Compound; Space group; System; Theory; Result
SnMoS2Se2; P3m1; neutral Se-on-Sn antisite (next to 6 Se), 36-atom cell; rVV10; density of states within about 0.4 eV of the Fermi energy 0.241 states/eV per atom
Cd₂Li₄SiGeO₈; Pm; -; MACE-MPA-0 (machine-learned potential); volume per atom 12.0 Å³/atom